Simulation summary

crystal & space group & case & theory & remark & result \\
\hline
ζ-Ta4C3 & R-3m & - & r2SCAN & - & electronic density of states near the Fermi level (within about 0.4 eV) 0.242 states/eV per atom \\
AgAu & Pmma & 1 + 1 superlattice & MS2 & - & electronic density of states near the Fermi level (within about 0.4 eV) 0.287 states/eV per atom \\
intermetallic IrIn2Sn2 & P4/nbm & 2 + 2 superlattice & PBEsol & - & electronic density of states near the Fermi level (within about 0.4 eV) 0.464 states/eV per atom \\
CaYSeS & P4mm & 2 + 2 superlattice & r2SCAN & - & electronic density of states near the Fermi level (within about 0.4 eV) 0.288 states/eV per atom \\
Fe2CoNi2Ir7 & Cmm2 & 2 + 2 superlattice & PBEsol & - & electronic density of states near the Fermi level (within about 0.4 eV) 1.215 states/eV per atom; spin polarization around the Fermi energy 0.69 %; maximum spin magnetic moment on a single atom 2.310 μ_B \\
intermetallic Mo2Ni3Pt3 & R-3m & 1 + 1 superlattice & vdW-DF-cx & - & electronic density of states near the Fermi level (within about 0.4 eV) 1.323 states/eV per atom; spin polarization around the Fermi energy 9.47 % \\
intermetallic Co2AgAl & P4/mmm & - & HSE06 & - & electronic density of states near the Fermi level (within about 0.4 eV) 0.347 states/eV per atom; spin polarization around the Fermi energy -27.81 %; maximum spin magnetic moment on a single atom 1.834 μ_B \\
intermetallic Fe2CoNi4W & P4/mmm & 1 + 1 superlattice & TPSS & - & electronic density of states near the Fermi level (within about 0.4 eV) 0.846 states/eV per atom; spin polarization around the Fermi energy -46.82 %; maximum spin magnetic moment on a single atom 2.665 μ_B \\
La2VWN4 (lanthanum vanadium tungsten nitride) & P4/mmm & 1 + 1 superlattice & WC & - & electronic density of states near the Fermi level (within about 0.4 eV) 0.358 states/eV per atom \\
1T-chromium ditelluride & - & - & rVV10 & - & electronic density of states near the Fermi level (within about 0.4 eV) 0.581 states/eV per atom; spin polarization around the Fermi energy 45.81 %; maximum spin magnetic moment on a single atom 2.739 μ_B; magnetocrystalline anisotropy energy per unit volume (positive values favor an easy axis) -2.137 MJ/m³; mL (most magnetic element) 0.005 μ_B \\
intermetallic Ba4Pt2CuAu & R3m & 2 + 2 superlattice & r2SCAN & - & electronic density of states near the Fermi level (within about 0.4 eV) 0.677 states/eV per atom \\
intermetallic Sc2Mn2CoAl & C2/m & - & r2SCAN & - & electronic density of states near the Fermi level (within about 0.4 eV) 0.940 states/eV per atom; spin polarization around the Fermi energy -23.61 %; maximum spin magnetic moment on a single atom 2.547 μ_B \\
intermetallic FeCo2Zn & Fm-3m & - & WC & - & electronic density of states near the Fermi level (within about 0.4 eV) 0.775 states/eV per atom; spin polarization around the Fermi energy -24.31 %; maximum spin magnetic moment on a single atom 2.589 μ_B \\
intermetallic Zr4Mn & I4/m & - & PBEsol & - & electronic density of states near the Fermi level (within about 0.4 eV) 1.144 states/eV per atom \\
intermetallic HfMn2Co2Zn & Imm2 & 1 + 1 superlattice & r2SCAN & not the ground state; doubtful: it relaxed to a cell whose proportions differ from the given one's by over 8% & electronic density of states near the Fermi level (within about 0.4 eV) 0.697 states/eV per atom; spin polarization around the Fermi energy -31.15 %; Hill shear modulus 62.93 GPa; VRH-averaged elastic modulus E 160.7 GPa; highest Γ-point phonon frequency of the simulation cell 358.4 cm-1; maximum spin magnetic moment on a single atom 3.161 μ_B \\
Co2Al2SiGe & P4mm & 1 + 1 superlattice & SOGGA11 & doubtful & electronic density of states near the Fermi level (within about 0.4 eV) 0.530 states/eV per atom; maximum spin magnetic moment on a single atom 0.342 μ_B \\